First-principles data

LaRbSTe (space group #160) was studied in PBEsol, where its hole mass (harmonic mean over directions) equals 0.581 m_e, its shear modulus (Hill average) equals 18.56 GPa, its Young's modulus (Hill average) equals 46.90 GPa, its elastic constant C11 equals 62.91 GPa and its elastic constant C12 equals 20.25 GPa. Within PBEsol, GaAsSSe3 (space group #1) (remark: doubtful) is found to have a hole mass (harmonic mean over directions) of 0.336 m_e. TlNaSSe (space group #24) was studied in r²SCAN, where its hole mass (harmonic mean over directions) equals 0.551 m_e. GaInSc2N4 (space group #166) was studied in PBEsol, where its hole mass (harmonic mean over directions) equals 0.611 m_e, its shear modulus (Hill average) equals 99.61 GPa, its Young's modulus (Hill average) equals 257.4 GPa, its elastic constant C11 equals 388.8 GPa and its elastic constant C12 equals 137.9 GPa.